Computed values

Task: estimate the r2SCAN result for SrNiAs (space group P6₃/mmc).
Answer: site-projected magnetic moment of Ni 0.19 Bohr magnetons

Q: What does r2SCAN+rVV10 shifted to the HSE06 gap give for Na₂TlRuCl₈ (space group P2/m)?
A: The n∞ is 2.05, the high-frequency dielectric constant ε∞ is 4.20, the optical constant n at 589 nm is 2.28, the long-wavelength birefringence is 0.360, the birefringence at 589 nm is 0.643 and the energy at which direct absorption first reaches 1 per micrometre is 2.16 eV.

Task: estimate the r2SCAN result for MnCoNi₂ (space group P4/mmm).
Answer: unscreened plasma energy of the conduction electrons 6.29 eV, minimum unscreened plasma energy over polarizations 6.21 eV, position of the lowest plasmon resonance 7.69 eV, solar absorptance of an opaque sample 38 %, T_lum (film thickness 10 nm) 17 % and spectral width of the hyperbolic regime 0.00 eV

Task: estimate the r2SCAN result for CrIr₅P (space group P4/mmm).
Answer: average Bader charge of Cr 1.20 e, average Bader charge of Ir -0.27 e and average Bader charge of P 0.13 e

Task: estimate the r2SCAN+rVV10 result for C₁₀H₁₅N₃O₂ (space group P2/c).
Answer: band gap pressure coefficient -104 meV/GPa, theoretical change in band gap per unit volumetric strain 1.27 eV, theoretical change in the smallest direct energy gap per unit volumetric strain 1.27 eV and bulk modulus 12.3 GPa

Task: estimate the r2SCAN result for ThGa2 (space group I41/amd).
Answer: number of electrons in occupied 4p states per Ga atom 2.2 and mean energy of the filled gallium 4p states measured from the Fermi level -3.02 eV

Q: What does r2SCAN give for SrYPd2P2 (space group P-3m1)?
A: The average Bader charge of Sr is 1.43 e, the average Bader charge of Y is 1.87 e, the average Bader charge of Pd is -0.63 e and the average Bader charge of P is -1.02 e.

Q: What does r2SCAN give for La₂Pt₄AgP₃ (space group P4̄m2)?
A: The electric field gradient Vzz at La is 2.64 ×10²¹ V/m², the La-site field-gradient asymmetry parameter is 0.09, the unsigned quadrupole coupling constant (QCC) of La is 13.2 MHz, the highest-frequency La NQR line is 2.82 MHz, the electric field gradient Vzz at Ag is 4.38 ×10²¹ V/m² and the Ag-site field-gradient asymmetry parameter is 0.00.

Task: estimate the r2SCAN result for Heusler LiAg₂In.
Answer: ε1 at 633 nm -13 and imaginary part of the dielectric function at 633 nm 2.3

Task: estimate the r2SCAN result for Cs₂GeTe₃O₁₂ (space group R3̄m).
Answer: n-type DOS effective mass 0.28 mₑ, effective density of states in the conduction band at room temperature 3.6e+18 cm⁻³, gap to the next-higher conduction band 4.30 eV, effective hole mass 3.0 mₑ, mh* (DOS) 7.6 mₑ and effective valence band density of states (300 K) 5.3e+20 cm⁻³

Q: What does r2SCAN+rVV10 give for TaSeS (space group R3m)?
A: The ratio of absorption cross-section to particle volume for a small sphere suspended in water at wavelengths of 400 to 700 nm is 5.6 μm²/μm³ and the ratio of absorption cross-section to particle volume for a small sphere suspended in water at wavelengths of 700 to 1350 nm is 2.6 μm²/μm³.

Task: estimate the r2SCAN result for W₆Mn₇ (space group R3̄m).
Answer: elastic stiffness constant C11 351 GPa, elastic stiffness constant C12 86.5 GPa, elastic stiffness constant C13 94.1 GPa, elastic stiffness constant C33 437 GPa, elastic stiffness constant C44 114 GPa and elastic stiffness constant C14 3.1 GPa

Task: estimate the r2SCAN+rVV10 result for HoTmAg₂Te₄ (space group Cmm2).
Answer: E(VB) − E(VB−1) 0.16 eV

Task: estimate the HSE06 result for La₁₅GdO₂₄ (space group C2).
Answer: theoretical min. direct gap 5.08 eV

Q: What does r2SCAN give for Cu2CdSiTe2S2 (space group Fmm2)?
A: The average Bader charge of Cu is 0.39 e, the average Bader charge of Cd is 0.76 e, the average Bader charge of Si is 1.75 e, the average Bader charge of Te is -0.50 e and the average Bader charge of S is -1.14 e.

Q: What does r2SCAN+U give for Cs₂CrH₄F₁₀ (space group P2₁/c)?
A: The mean combined spin moment of each Cr atom and the polarization it induces is 2 Bohr magnetons.